Simulation summary

* a-InGaZnO4, In atom (bonded to 5 O at 2.04 to 2.32 Å), undefected host, quenched structure no. 1: LAK on r²SCAN geometries (remark: such values missed their lab check, which had only other elements; a learned potential made the glass) nuclear quadrupole interaction constant C_Q(¹¹⁵In) 267 MHz